First-principles data

formula  symmetry  system  theory  remark  result
half-Heusler MgNiBi  #216  1 GPa  DFT-LDA  -  mean atomic volume 19.0 Å³/atom
Co3Ni2Cu3Al8  #25  5 GPa  DFT (PBEsol)  -  a-axis length 2.840 angstrom; cell parameter along the b axis 5.716 angstrom; c-axis lattice parameter 11.46 angstrom; density ρ 6.253 g/cm^3; average distance from each atom to its closest neighbor 2.446 angstrom; smallest first-neighbour distance of nickel 2.433 angstrom
YGaN2  #156  +2.4% biaxial strain parallel to (0001), zero out-of-plane strain  LDA (VWN)  doubtful: it includes the strain energy of another functional's geometry  energy difference ΔE with respect to the unstrained lattice 29.45 meV/atom
ZrPtS4  #10  (100) plane strained biaxially by -1.5%  DFT-LDA  -  mean atomic volume 18.5 Å³/atom